MACE-MPA-0 (machine-learned potential) gives ZrTiGe2O8 [Immm] a mixing energy relative to TiGeO4 and ZrGeO4 in the Cmmm structure of 7.585 meV/atom.